r2SCAN+D3(BJ) predicts that a free-standing 2D crystal of gallium selenide (C2/m, monoclinic) (1 monolayer) has an energy of cleavage of 0.26 J/m^2.
PET-MAD-S 1.6+D3(BJ) (machine-learned potential) gives a free-standing 2D crystal of CaCdI4 (P2/m, monoclinic) (1 monolayer) an energy of cleavage of 0.20 J/m^2.